Calculated properties

At the HSE06 ΔSCF on r2SCAN+rVV10 geometries level, a C atom (bonded to H and 2 C; one of 3 alike) of intact adsorbed pyridine on dehydrated a-SiO2 (strained, exposed Si sites, 1.4 free OH nm⁻²) (surface coverage 0.69 nm⁻²) (remark: its lab check passed, but had no case like this; one small patch, and a learned potential made the glass; the surface is metastable, as it has a lower form; less sure, as electrons probably drifted into a level that the hole pulls down) shows a BE(C 1s) relative to E_vac of the surface prior to adsorption (single-line experimental calibration) of 292.07 eV.

According to transition-state theory on optB88-vdW//r2SCAN+rVV10, HfCl4 adsorbed on a full inhibitor layer of (dimethylamino)trimethylsilane (bound by SiMe3(NMe2) + H* → SiC3H9* + C2H7N; 3.4 per nm²) on amorphous InGaZnO4 with 6.9 OH per 100 Å² of surface (A = 1.16 nm² per cell) (remark: not checked against measurements; one patch of a glass that a learned potential made; the slab has a lower form; with estimated vibrations) has a log10[k_des,mol (s⁻¹)] at 150 °C of 11.9 and a log10[k_des,mol (s⁻¹)] at 250 °C of 12.8.

At the harmonic transition-state theory on optB88-vdW//rev-vdW-DF2 level, NiF_ads → Ni_ads + F_ads on NiSi2(111), Si-terminated (remark: the same calculation in rev-vdW-DF2 missed its lab check on barriers; the saddle is mainly another motion than the bond's breaking) shows a lg(k_fwd/s⁻¹) at 200 °C of 11.9, a lg(k_fwd/s⁻¹) at 300 °C of 11.9, a lg(k_fwd/s⁻¹) at 400 °C of 12.0 and a log10 kb (s⁻¹ per site, unit coverages) at 300 °C of -0.9.

At the DFT-HSE06 level, the point defect Mg_Si in β-Si3N4 (total spin moment of 1 μB in the -1 charge state and 0 μB in the -2 charge state) shows an offset ΔQ of the potential energy curve minima for charge states -1 and -2 of 1.06 amu^½ Å and a largest single-atom relaxation between charge states -1 and -2 of 0.10 Å.

According to LC-ωPBE-D3(BJ)/SMD//B3LYP-D4, the aqueous cleavage of the Si-Si bond of Si(SiH3)(OH)2-SiH3 (a cluster model of silicon) by water (helped by NH3) (3 further explicit waters, etchant at 1 mol/L, associative path) (remark: this method missed its lab check) has a ΔG‡ at 25 °C (maximum rise in G from the reactants or any prior minimum) of 52.5 kJ mol⁻¹ and a log10 of the per-bond transition state theory rate in s⁻¹ at 25 °C in 1 M etchant of 3.6.

According to r2SCAN+rVV10, the etch step *MoOF + *F → MoOF2(g) (the Mo is an adatom, and takes F from the terrace) on Mo(110) + 0.9 F nm⁻² (terrace) (surface area of 1.12 nm² per cell) has a molybdenum-fluorine distance in the transition-state geometry, for the bond that forms of 2.43 Å, a r‡(Mo-F), shorter of two cleaved bonds of 2.65 Å, a Mo-F interatomic distance at the saddle point, longer of two bonds the reaction breaks of 3.27 Å and a lower bound on the imaginary frequency of the transition state of 167 cm⁻¹.

At the r2SCAN+rVV10 level, GaCl3 on fluorinated monoclinic HfO2(-111) with 18.3 F/nm² (molecular adsorption, coverage 0.76 nm⁻²) (remark: not checked against measurements; counts from the monomer, though the vapour can be largely dimers; the surface is metastable, as it has a lower form; a bond of the surface opens) shows a binding energy to the surface (negative if bound) of -1.01 eV.

According to DFT-r2SCAN, the point defect Na_Al in tetragonal TiAl3 (I4/mmm, No. 139) (energetically preferred site among the inequivalent ones) has a net Bader charge of sodium of 0.71 e, a Na site moment, m(Na) of 0.0 μB, an Ω_rel of 8.1 Å^3, a d_min(Na-Ti) of 2.82 Å and a d_min(Na-Al) of 2.90 Å.